Computed values

* Pt-Au compound Pt₇Au (Fm3̄m, #225), neutral missing Pt atom: r2SCAN with the RPA's correction formation energy of a neutral Pt vacancy including the random phase approximation correction 1.10 eV
* Ca-Pt compound CaPt₅ (P6/mmm, #191), neutral missing Pt atom: r2SCAN with the RPA's correction formation energy of a neutral Pt vacancy including the random phase approximation correction 1.24 eV
* Pt₅SnSi (platinum tin silicide) (P4/mmm, #123), neutral missing Pt atom: r2SCAN with the RPA's correction formation energy of a neutral Pt vacancy including the random phase approximation correction 0.80 eV
* L12 Pt3Zn (Pm-3m), neutral Pt vacancy: r2SCAN with the RPA's correction formation energy of a neutral Pt vacancy including the random phase approximation correction 1.74 eV
* Sr-Pd-Pt compound SrPd₂Pt₃ (P6/mmm, #191), neutral missing Pt atom: r2SCAN with the RPA's correction formation energy of a neutral Pt vacancy including the random phase approximation correction 2.05 eV
* Li-Pd-Pt compound LiPdPt₆ (Fm3̄m, #225), neutral missing Pt atom: r2SCAN with the RPA's correction formation energy of a neutral Pt vacancy including the random phase approximation correction 1.49 eV
* Pt, neutral monovacancy: r2SCAN with the RPA's correction formation energy of a neutral Pt vacancy including the random phase approximation correction 1.00 eV
* NiAs-type PtSn (P6₃/mmc, #194), neutral missing Pt atom: r2SCAN with the RPA's correction formation energy of a neutral Pt vacancy including the random phase approximation correction 1.67 eV
* L12 ZrPt₃, neutral missing Pt atom: r2SCAN with the RPA's correction formation energy of a neutral Pt vacancy including the random phase approximation correction 2.53 eV
* Li-Ca-Pt compound Li₂CaPt₃ (P6/mmm, #191), neutral missing Pt atom: r2SCAN with the RPA's correction formation energy of a neutral Pt vacancy including the random phase approximation correction 1.98 eV
* Pt-In compound PtIn (P6₃/mmc, #194), neutral missing Pt atom: r2SCAN with the RPA's correction formation energy of a neutral Pt vacancy including the random phase approximation correction 1.70 eV
* LaPt5 (P6/mmm), neutral Pt vacancy: r2SCAN with the RPA's correction formation energy of a neutral Pt vacancy including the random phase approximation correction 1.25 eV
* Pt-Sn compound Pt₇Sn (Fm3̄m, #225), neutral missing Pt atom: r2SCAN with the RPA's correction formation energy of a neutral Pt vacancy including the random phase approximation correction 1.04 eV
* Mg-Pt-Cu compound MgPt₆Cu (Fm3̄m, #225), neutral missing Pt atom: r2SCAN with the RPA's correction formation energy of a neutral Pt vacancy including the random phase approximation correction 1.72 eV
* Li-Ba-Pt compound Li₂BaPt₃ (P6/mmm, #191), neutral missing Pt atom: r2SCAN with the RPA's correction formation energy of a neutral Pt vacancy including the random phase approximation correction 2.06 eV